DFT results

The (14-50) surface of In3VO6 in R-3 (ending in O (out of InO2) over O, InO (out of InO2) and In2O3) was studied in DFT-r2SCAN, where its change in distance of the outermost O atoms from the slab midplane on relaxation equals -0.05 Å.
Within DFT-r2SCAN, cubic germanium selenide(100) (GeSe termination above GeSe) is found to have a change in distance of the outermost Ge atoms from the slab midplane on relaxation of -0.06 Å and a change in distance of the outermost Se atoms from the slab midplane on relaxation of 0.06 Å.
Within DFT-r2SCAN, VAu₅(010) in Cmmm (2 Au termination above VAu) is found to have a change in distance of the outermost Au atoms from the slab midplane on relaxation of -0.04 Å.
Within DFT-r2SCAN, UTcC₂(100) in Pnma (UTc termination above C) is found to have a change in distance of the outermost U atoms from the slab midplane on relaxation of -0.08 Å and a change in distance of the outermost Tc atoms from the slab midplane on relaxation of -0.29 Å.
A (010)-oriented surface of trititanium pentoxide (Ti₃O₅) in C2/m (Ti₃O₅ termination above Ti₃O₅) was studied in r²SCAN+U, where its change in distance of the outermost Ti atoms from the slab midplane on relaxation equals -0.05 Å.
The (10-12) surface of LaNiSb in P63/mmc (ending in NiSb over 2 La) was studied in DFT-r2SCAN, where its change in distance of the outermost Ni atoms from the slab midplane on relaxation equals -1.16 Å and its change in distance of the outermost Sb atoms from the slab midplane on relaxation equals -0.04 Å.
Within DFT-r2SCAN, Zr₅CN₄(0001) in R3̄m (half a plane of Zr termination above N, Zr, N and Zr) is found to have a change in distance of the outermost Zr atoms from the slab midplane on relaxation of -0.23 Å.
YCo₂B₂(001) in I4/mmm (half a plane of Y termination above B) was studied in DFT-r2SCAN, where its change in distance of the outermost Y atoms from the slab midplane on relaxation equals -0.31 Å.
Sr₂Mn₂O₅(100) in Pbam (O (out of SrO) termination above Mn, Sr (out of SrO) and O) was studied in r²SCAN+U, where its change in distance of the outermost O atoms from the slab midplane on relaxation equals 0.19 Å.
A (102̄)-oriented surface of hemisodium phosphate (Na(H₃PO₄)(H₂PO₄)) in P2₁/c (H termination above H and O) was studied in DFT-r2SCAN, where its change in distance of the outermost H atoms from the slab midplane on relaxation equals -0.63 Å.
Within DFT-r2SCAN, TaPd₂(110) in Immm (TaPd₂ termination above TaPd₂) is found to have a change in distance of the outermost Pd atoms from the slab midplane on relaxation of -0.01 Å and a change in distance of the outermost Ta atoms from the slab midplane on relaxation of -0.07 Å.
Within DFT-r2SCAN, the (10-11) surface of Y2CSe in R-3m (ending in half a plane of Se over Y) is found to have a change in distance of the outermost Se atoms from the slab midplane on relaxation of 0.22 Å.
Within DFT-r2SCAN, the (001) surface of Co5Al4Si in P4/mmm (ending in half a plane of Si over Co) is found to have a change in distance of the outermost Si atoms from the slab midplane on relaxation of -0.30 Å.
K2NiF4-type SrLaCoO₄(110) in I4mm (half a plane of O termination above SrLaCoO₂) was studied in r²SCAN+U, where its change in distance of the outermost O atoms from the slab midplane on relaxation equals -0.25 Å.
A (101̄0)-oriented surface of barium hexafluorosilicate (BaSiF₆) in R3̄m (F (out of 3 F) termination above 2 F (out of 3 F) and BaSi) was studied in DFT-r2SCAN, where its change in distance of the outermost F atoms from the slab midplane on relaxation equals -0.04 Å.
TlFe₂S₂(150) in Cmcm (S termination above TlFe₂) was studied in DFT-r2SCAN, where its change in distance of the outermost S atoms from the slab midplane on relaxation equals -0.11 Å.
wurtzite aluminum phosphide(101̄0) in P6₃mc (AlP termination above AlP) was studied in DFT-r2SCAN, where its change in distance of the outermost Al atoms from the slab midplane on relaxation equals -0.50 Å and its change in distance of the outermost P atoms from the slab midplane on relaxation equals 0.17 Å.
Within DFT-r2SCAN, the (001) surface of Al2SiO in I-42d (ending in half a plane of Al over SiO) is found to have a change in distance of the outermost Al atoms from the slab midplane on relaxation of -0.97 Å.
Mg₅AgIn₄(105) in P4/mmm (Mg₅AgIn₄ termination above Mg₅AgIn₄) was studied in DFT-r2SCAN, where its change in distance of the outermost Ag atoms from the slab midplane on relaxation equals -0.06 Å.
Within DFT-r2SCAN, fluorite ceria(110) (half a plane of CeO₂ termination above CeO₂) is found to have a change in distance of the outermost O atoms from the slab midplane on relaxation of -0.10 Å and a change in distance of the outermost Ce atoms from the slab midplane on relaxation of -0.24 Å.
Within DFT-r2SCAN, Pr₂Zn₆Ge₃(101̄0) in P6̄2m (Ge termination above Pr) is found to have a change in distance of the outermost Ge atoms from the slab midplane on relaxation of 0.06 Å.
Within r²SCAN+U, a (110)-oriented surface of Na₂VO(P₂O₇) in P2₁/c (O termination above O and O) is found to have a change in distance of the outermost O atoms from the slab midplane on relaxation of -0.05 Å.
The (112) surface of CrVO4-type InPO4 in Cmcm (ending in O over O and O) was studied in DFT-r2SCAN, where its change in distance of the outermost O atoms from the slab midplane on relaxation equals -0.13 Å.
Sc₂NiCuGa₄(100) in Amm2 (half a plane of ScCu termination above Ga) was studied in DFT-r2SCAN, where its change in distance of the outermost Sc atoms from the slab midplane on relaxation equals -0.39 Å and its change in distance of the outermost Cu atoms from the slab midplane on relaxation equals -0.38 Å.